Calculated properties

When LiTlCl4 [#12] is calculated with LDA (VWN), the theoretical band gap is 1.71 eV.